Simulation summary

breakdown of CHCCHCC already adsorbed on molybdenum (110) into CHCCH* and C2*
functional: optB88-vdW//rev-vdW-DF2
remark: not checked against measurements
reaction energy for separately adsorbed reactants and products: -0.46 eV

elementary step NH2NH* + * → NH2N* + H* on Ru(10-11)
functional: RPBE//rev-vdW-DF2
remark: not checked against measurements
reaction energy for separately adsorbed reactants and products: -0.08 eV

step in which adsorbed CH3C(O)CH2O and adsorbed O react to give adsorbed CH2C(O)CH2O and adsorbed OH on Cu(111)
functional: RPBE//rev-vdW-DF2
remark: not checked against measurements
reaction energy for separately adsorbed reactants and products: 0.38 eV

Al2O3 in the amorphous state, reaction Al-O + CH3OH → Al-OCH3 + H-O of one molecule with one Al-O bond, single site chosen for a low-energy product: bond length 1.72 Å, Al under attack bound to 4 O, departing O bound to 3 Al with angles of 127° and 148° to that bond
functional: r2SCAN+rVV10
remark: this method missed its lab check on reaction energies; a learned potential made the glass; other bonds change too; the search is unsure in glasses with a metal; the molecule falls apart with no barrier; the attacked bond doesn't fully break
energy of reaction from the separated gas molecule and glass, negative when energetically favored: -0.11 eV

elementary step AlHF* + * → AlF* + H* on Ir(111)
functional: r2SCAN+rVV10//rev-vdW-DF2
remark: this method puts whole depositions too far uphill; a bond is so stretched that an adsorbate may be little more than its pieces
reaction energy for separately adsorbed reactants and products: 0.12 eV

pristine (100) surface of TiN, reaction Zr(NMe2)4 → C8H23N4Zr* + H* (by C-H scission, with the H going to the surface's N; Zr(NMe2)4 = tetrakis(dimethylamido)zirconium), simulation cell cross-section 1.16 nm²
functional: r2SCAN+rVV10
remark: not checked against measurements
reaction energy from the separated reactants to the adsorbed products: -2.06 eV

otherwise hydrogen-terminated 4H-SiC(000-1) surface with steps one bilayer high, reaction SiH2(g) → SiH2* (addition to dangling bonds; the Si atom bridges the two sites) at an atom of a step's edge and the lower terrace's nearest (bare Si and bare C), periodic surface cell, 2.62 nm²
functional: RPBE//r2SCAN+rVV10
remark: not checked against measurements; a structure isn't fully relaxed
overall reaction energy, from the separated reactants to the product: -4.51 eV

elementary step Mo(NH3)Cl5* → Mo(HCl)(NH2)Cl4* on β-Mo2N(001) with Mo/N termination
functional: optB88-vdW//rev-vdW-DF2
remark: this method puts whole depositions too far uphill
reaction energy for separately adsorbed reactants and products: 2.18 eV

amorphous SiO2 with 4.1 F per nm², etch step (*O)2SiF2 + HF(g) + HF(g) → (*O)SiF3 + *OH + HF(g) (HF breaking the Si-O back bond, with a second HF as the proton's relay), at the Si that starts bonded to F at 1.56, F at 1.58, O at 1.60 and O at 1.61 Å, whose 1.61 Å bond breaks, 1.45 nm² cell
functional: RPBE//r2SCAN+rVV10
remark: not checked against measurements; one patch of a glass that a learned potential made; one site of one small amorphous model; the surface is metastable, as it has a lower form
E(separated products) − E(separated reactants): -0.10 eV
energy of the adsorbed products relative to the separated reactants: -0.30 eV
desorption energy of the gas-phase product: 0.20 eV

the reaction CH2C(O)CCHCHC* + O* → CHC(O)CCHCHC* + OH* on Rh(211)
functional: rev-vdW-DF2
remark: not checked against measurements
reaction energy for separately adsorbed reactants and products: -0.11 eV

pristine W(110), reaction Ru(EtCp)2 → Ru(EtCp)* + EtCp* (Ru(EtCp)2 = bis(ethylcyclopentadienyl)ruthenium), simulation cell cross-section 1.13 nm²
functional: rev-vdW-DF2//r2SCAN+rVV10
remark: not checked against measurements
reaction energy from the separated reactants to the adsorbed products: -3.70 eV

CH3CHC(ads) → CH2CHC(ads) + H(ads) on Si-terminated tetragonal MoSi2(112)
functional: RPBE//rev-vdW-DF2
remark: not checked against measurements; the surface itself rearranges
reaction energy for separately adsorbed reactants and products: -0.50 eV